| compound | case | functional | remark | result |
|---|---|---|---|---|
| elementary step SiH$_3$Cl* → SiH$_2$Cl* + H* on Si-terminated MoSi$_2$(10$\bar{1}$1) (hexagonal phase) | - | rev-vdW-DF2 | this method missed its lab check; the saddle is mainly another motion than the bond's breaking; further bonds break past the saddle | activation barrier from the adsorbed reactant 0.25 eV; energy of the transition state relative to the gas-phase reactant -0.10 eV |
| reaction Ru(dmbd)(CO)3* → Ru(dmbd)(CO)2* + CO* on Ru(0001) | dmbd: 2,3-dimethylbutadiene | rev-vdW-DF2 | this method missed its lab check; a ligand is bound by another atom than usual | activation barrier from the adsorbed reactant 0.20 eV |
| surface reaction Ti(CH$_3$)Cl$_3$* → Ti(CH$_3$)Cl$_2$* + Cl* on the Al-terminated γ-TiAl(110) surface | - | r²SCAN+rVV10//rev-vdW-DF2 | the same calculation in rev-vdW-DF2 missed its lab check; the slab's lower magnetic state isn't used | activation barrier from the adsorbed reactant 0.61 eV; energy of the transition state relative to the gas-phase reactant -1.89 eV |
| conversion of surface-bound SiI$_3$OC(CH$_3$)(CHC(CH$_3$)(O)) to surface-bound SiI$_2$OC(CH$_3$)(CHC(CH$_3$)(O)) plus one I adatom on the silicon-terminated (011) face of MnP-type RhSi (b the shortest axis, c the longest) | - | r²SCAN+rVV10//rev-vdW-DF2 | the same calculation in rev-vdW-DF2 missed its lab check; a lower, chelated state may have been missed | activation barrier from the adsorbed reactant 0.53 eV |
| elementary step COH* → CO* + H* at the Al/Sc-terminated (111) surface of Al$_3$Sc | - | r²SCAN+rVV10//rev-vdW-DF2 | the same calculation in rev-vdW-DF2 missed its lab check | activation barrier from the adsorbed reactant 0.63 eV |
| CHCHC* → CCHC* + H* on Rh(111) already carrying 4.0 × 10¹⁴ C adatoms/cm² | slab area 1.01 × 10⁻¹⁴ cm² per cell | rev-vdW-DF2 | this method missed its lab check on clean surfaces' barriers; the layer rearranges into a higher form than its reference, and a lower one may exist | activation barrier from the adsorbed reactant 0.76 eV; reverse activation barrier from the separately adsorbed products 0.47 eV; energy of the transition state less that on the clean surface, both relative to the gas 0.63 eV |
| decomposition of adsorbed SiBr(CH$_3$)$_3$ to adsorbed SiBr(CH$_3$)$_2$ and adsorbed CH$_3$ on the Mo(110) surface | - | RPBE//rev-vdW-DF2 | the path may rise further; only an estimate, as no saddle converged; further bonds break past the saddle; the reactant is unbound in this method, so this means little; the top lies below the separated reactants or products | activation barrier from the adsorbed reactant 0.63 eV |
| elementary step NHN* + * → N$_2$* + H* on Ir(111) | - | rev-vdW-DF2 | this method missed its lab check; the saddle is mainly another motion than the bond's breaking | activation barrier from the adsorbed reactant 0.66 eV |
| elementary step CH$_3$F* → CH$_3$* + F* at the Ni/Si-terminated (111) surface of NiSi | - | RPBE//rev-vdW-DF2 | a structure isn't fully relaxed | activation barrier from the adsorbed reactant 0.54 eV; energy of the transition state relative to the gas-phase reactant 0.62 eV |
| the reaction SiH2Cl2* → SiHCl2* + H* on Si-terminated C54-TiSi2(111) precovered with 3.7 N(CH3)2 per nm² | 1.36 nm² cell | rev-vdW-DF2 | this method missed its lab check on clean surfaces' barriers; an adsorbed state may be short-lived; it may split as it lands; the layer rearranges into a higher form than its reference, and a lower one may exist | activation barrier from the adsorbed reactant 0.37 eV |
| the reaction SiHCH3* → SiCH3* + H* on Co(0001) | - | RPBE//rev-vdW-DF2 | - | activation barrier from the adsorbed reactant 0.02 eV |
| PO* → O* + P* on Si-terminated NbSi$_2$(10$\bar{1}$2) | - | RPBE//rev-vdW-DF2 | - | activation barrier from the adsorbed reactant 0.14 eV |